Within r2SCAN, SrMg11Zn (space group C2/m) is found to have a Sr 4d contribution to N(EF) in states per eV per Sr atom of 1.00 and a Zn 3d contribution to N(EF) in states per eV per Zn atom of 0.004.
Within r2SCAN+rVV10, Sr4MnAs4 (space group P42/nmc) is found to have a Sr 4d contribution to N(EF) in states per eV per Sr atom of 0.13, a Mn 3d contribution to N(EF) in states per eV per Mn atom of 0.32, an As 4s contribution to N(EF) in states per eV per As atom of 0.011 and an As 4p contribution to N(EF) in states per eV per As atom of 0.31.
Ti5TaRh2 (space group I4/mmm) was studied in r2SCAN, where its Ti 3d contribution to N(EF) in states per eV per Ti atom equals 0.74, its Ta 5d contribution to N(EF) in states per eV per Ta atom equals 1.06 and its Rh 4d contribution to N(EF) in states per eV per Rh atom equals 0.24.
Within r2SCAN, Lu4CoB13 (space group P4/mnc) is found to have a Lu 5d contribution to N(EF) in states per eV per Lu atom of 0.29, a Lu 4f contribution to N(EF) in states per eV per Lu atom of 0.010, a Co 3d contribution to N(EF) in states per eV per Co atom of 0.99 and a B 2p contribution to N(EF) in states per eV per B atom of 0.13.
Within r2SCAN, Sc5Al2As (space group I4/mcm) is found to have a Sc 3d contribution to N(EF) in states per eV per Sc atom of 0.82, an Al 3p contribution to N(EF) in states per eV per Al atom of 0.16, an As 4s contribution to N(EF) in states per eV per As atom of 0.011 and an As 4p contribution to N(EF) in states per eV per As atom of 0.037.
Within r2SCAN, Ni6RhGe (space group C2/m) is found to have a Ni 3d contribution to N(EF) in states per eV per Ni atom of 1.13, a Rh 4d contribution to N(EF) in states per eV per Rh atom of 0.87, a Ge 4s contribution to N(EF) in states per eV per Ge atom of 0.057 and a Ge 4p contribution to N(EF) in states per eV per Ge atom of 0.25.
Within r2SCAN, CaLaAg3 (space group Cmcm) is found to have a Ca 3d contribution to N(EF) in states per eV per Ca atom of 0.53, a La 5d contribution to N(EF) in states per eV per La atom of 1.34, a La 4f contribution to N(EF) in states per eV per La atom of 0.15 and an Ag 4d contribution to N(EF) in states per eV per Ag atom of 0.036.
Sr2AuGe3 (space group Fmmm) was studied in r2SCAN, where its Sr 4d contribution to N(EF) in states per eV per Sr atom equals 0.16, its Au 5d contribution to N(EF) in states per eV per Au atom equals 0.024, its Ge 4s contribution to N(EF) in states per eV per Ge atom equals 0.005 and its Ge 4p contribution to N(EF) in states per eV per Ge atom equals 0.12.